Computed values

HSE06 gives InAl2NSb2 (Cm) (on the lattice of InGa2NSb2) a calculated bandgap energy of 0.0 eV.

AM05 predicts that the strontium magnesium oxide SrMgO2 (P3121) has a calculated bandgap energy of 3.2 eV.

MACE-MPA-0 (machine-learned potential) predicts that InGa5B2P8 (R3m) (in the unit cell of InGa5B2As8) (remark: without LO-TO splitting) has a highest-frequency Γ mode without LO–TO splitting of 540 cm⁻¹.

rVV10 gives AuPS2 (Pm) (+1% biaxial strain in the (100) plane) a lowest optical-branch frequency at the BZ center (negative for an imaginary mode) of 86.98 cm⁻¹.

PET-MAD-S 1.6 (machine-learned potential) predicts that CdGaPSe (R3m) has a volume of 24 A^3/atom.

r²SCAN predicts that Zr6MoSn intermetallic (Pm-3) has a volume of 22 A^3/atom.

RPA@r²SCAN gives KNa2SbO4 (I-42m) an E_f of -1.8 eV atom⁻¹.

vdW-DF-cx gives BaGeF (R-3m) an electronic DOS in a window of about ±0.2 eV centered on the Fermi energy of 0.112 states/eV per atom.

AM05 predicts that CaGa2SiN4 (I-42m) has a mean electronic dielectric constant ε∞ of 5.755, a static refractive index n(0) averaged over directions of 2.399 and a birefringence Δn (ne − no) of -0.040.

r²SCAN50 predicts that Ga5AlAs2Sb4 (P3m1) has a calculated bandgap energy of 2.5 eV.

r²SCAN predicts that the calcium bismuth telluride CaBiTe3 (C2/m) has a density of 5.084 g/cm^3, an avg. NN distance rNN of 3.029 Å, an a of 17.88 Å, a lattice parameter b of 5.206 Å, a c lattice constant of 9.795 Å and a β angle of the conventional unit cell of 115.1 degrees.

PBEsol predicts that InAlB2As4 (Pmm2) (remark: without LO-TO splitting) has a highest-frequency Γ mode without LO–TO splitting of 587 cm⁻¹.